formula; space group; system; theory; result
BaIn2Ga2; I4/mmm; biaxially strained by +1.2% in the (110) plane; OFR2; "near-Fermi-level density of states (DOS, window half-width ≈ 0.2 eV) 0.236 states/eV per atom; E_strained − E_unstrained 3.222 meV per atom; average in-plane stress (σ_xx + σ_yy)/2 (tensile > 0) 1.172 GPa"
NiBi2; C2/m; [001] axis strained uniaxially by +0.8%; vdW-DF2; near-Fermi-level density of states (DOS, window half-width ≈ 0.2 eV) 0.481 states/eV per atom
HfW2SiC4; P3m1; -; HSE12; near-Fermi-level density of states (DOS, window half-width ≈ 0.2 eV) 0.159 states/eV per atom
LaCuAlSi2; I4mm; constrained to the LaPtAlSi2 lattice; BLYP; near-Fermi-level density of states (DOS, window half-width ≈ 0.2 eV) 0.308 states/eV per atom
CoNiTe2O2; P4mm; ε_biax = +2.4% in the (001) plane, all other strains zero; TASK; "near-Fermi-level density of states (DOS, window half-width ≈ 0.2 eV) 0.563 states/eV per atom; spin polarisation near the Fermi level -13.94 %; maximum atom-resolved spin moment 2.567 Bohr magnetons"
WRu3Al2; P4/mmm; ε_biax = +2% in the (100) plane, all other strains zero; PBEsol; "near-Fermi-level density of states (DOS, window half-width ≈ 0.2 eV) 0.562 states/eV per atom; average in-plane stress (σ_xx + σ_yy)/2 (tensile > 0) 10.17 GPa"
SrCd4; I4/mmm; -; TASK; near-Fermi-level density of states (DOS, window half-width ≈ 0.2 eV) 0.458 states/eV per atom
AlMoPt6; P4/mmm; -; LDA (VWN)+SOC; near-Fermi-level density of states (DOS, window half-width ≈ 0.2 eV) 0.730 states/eV per atom
CaZnIn5; P4/mmm; -; rSCAN; near-Fermi-level density of states (DOS, window half-width ≈ 0.2 eV) 0.378 states/eV per atom
V2Mo; P-3m1; -; LDA; "near-Fermi-level density of states (DOS, window half-width ≈ 0.2 eV) 1.121 states/eV per atom; average v_F 3.533 10⁵ m/s"
CaCu2; Imma; -; SG4; near-Fermi-level density of states (DOS, window half-width ≈ 0.2 eV) 0.384 states/eV per atom
W6RuCo; Pm-3; -; HSE06; near-Fermi-level density of states (DOS, window half-width ≈ 0.2 eV) 0.714 states/eV per atom
WZr2S3Se3; P3m1; -; LAK; near-Fermi-level density of states (DOS, window half-width ≈ 0.2 eV) 0.215 states/eV per atom
BaSrTiNbO6; F-43m; on the lattice of BaSrZrNbO6; SCAN; near-Fermi-level density of states (DOS, window half-width ≈ 0.2 eV) 0.247 states/eV per atom
GaAl4N2Sb3; I-4m2; -; AM05; near-Fermi-level density of states (DOS, window half-width ≈ 0.2 eV) 0.416 states/eV per atom
TiSe (titanium monoselenide); P-6m2; -; MS-PBEl; "near-Fermi-level density of states (DOS, window half-width ≈ 0.2 eV) 0.190 states/eV per atom; average v_F 2.278 10⁵ m/s"